Simulation summary

We ran HSE06 on r2SCAN geometries on an O atom (bonded to 1 In, 1 Ga and 1 Zn; 2.98 Å from the defect) at interstitial H (charge -1; as H on metal; nearest metals Ga at 1.6 Å, Zn at 2.1 Å, Ga at 3.2 Å, Zn at 3.4 Å and In at 3.7 Å) in low-density amorphous structure of InGaZnO₄ at 4.75 grams per cubic centimetre (remark: such values missed their lab check; a learned potential made the glass; usually not the lowest form at this charge) and found that its ¹⁷O quadrupolar coupling constant C_Q is 3.83 MHz.
We ran PBEsol (partly with r2SCAN force constants) + T-matrix and Boltzmann transport on a molybdenum interstitial defect (Moᵢ) in diamond cubic Si (with 1 × 10²⁰ cm⁻³ of charge-neutral defects) (remark: the same calculation in r2SCAN missed its lab check; from a small supercell, whose images affect the defect strongly) and found that its κ_lat at 300 K with boundary scattering (L = 20 nm) is 10.2 W m-1 K-1, its κ_lat at 300 K with boundary scattering (L = 100 nm) is 17.5 W m-1 K-1 and its κ_lat at 300 K with boundary scattering (L = 1000 nm) is 28.1 W m-1 K-1.
When polar orthorhombic (Pca21) Hf0.5Zr0.5O2 with uncompensated vacancies on 4.69% of the O sites (stress-free, one quasi-random Hf16Zr16O61 cell, single domain, axis 1 the long one and 3 along the polarization as counted from fluorite) is calculated with LDA (remark: not checked against measurements), the stiffness matrix element C44 is 90 GPa, the stiffness matrix element C55 is 98 GPa and the stiffness matrix element C66 is 137 GPa.
When the carbon–carbon complex (Cᵢ–Cᵢ) in cubic diamond (C) (charge -1, spin 1/2, about C1 symmetry, nucleus: C with 3 C at 1.28 to 1.38 Å, part of the defect, 2.4 Å from the atom with the most spin) is calculated with HSE06, the A(¹³C) principal value (smallest in magnitude) is 0.09 MHz, the principal ¹³C hyperfine coupling constant of intermediate magnitude is -2.06 MHz, the ¹³C hyperfine tensor eigenvalue with the largest absolute value is 14.5 MHz and the core contribution to A_iso(¹³C) is -6.51 MHz.